Crystal & System & Functional & Remark & Result \\
\hline
gas-phase reaction Al(CH3)3 + HOSiH2OSiH2OH → Al(OSiH2OSiH2OH)(CH3)2 + CH4 & path: proton relay through the neighboring OH; second reactant: a molecular model of a pair of neighbouring silanols; surface modeled: silica & ωB97M-V//ωB97X-D3(BJ) & not checked against measurements; the direct proton transfer may be lower & activation enthalpy at 298 K relative to the separated reactants on the singlet surface -31.3 kJ/mol \\
gas-phase reaction Mo(cyclo[CH2CHCHCHCHCHCH])(CO)2 + Si(NH2)4 → MoH(cyclo[CH2CHCHCHCHCHCH])(NHSi(NH2)3)(CO)2 & second reactant: a molecular model of an amino group; surface modeled: silicon nitride & PBE0-D3(BJ)//ωB97X-D3(BJ) & not checked against measurements & activation enthalpy at 298 K relative to the separated reactants on the singlet surface 15.1 kJ/mol \\
the gas-phase silylation Ru(acac)2(CO)2 + Si2H6 → Ru(SiH3)(acac)(CO)2 + SiH3OC(CH3)(CHC(CH3)(O)) & acac: acetylacetonate & PBE0-D3(BJ)//ωB97X-D3(BJ) & not checked against measurements; part of the path wasn't followed, so the barrier may be higher; a far lower saddle may exist & activation enthalpy at 298 K relative to the separated reactants on the singlet surface 128.6 kJ/mol \\
gas-phase reaction Ba(Me-amd)2 + H2O → Ba(OH)(Me-amd) + HMe-amd & Me-amd: N,N'-dimethylacetamidinato & PBE0-D3(BJ) & not checked against measurements; the saddle lies below the separated products; the reactants first form a complex; the barrier from the reactants' complex may be much higher & enthalpy of activation at 298 K (one step, relative to separated reactants) -77.4 kJ/mol; entropic term ΔS‡ of the one-step barrier at 298 K and 1 bar, measured from separated reactants -153 J/(mol K) \\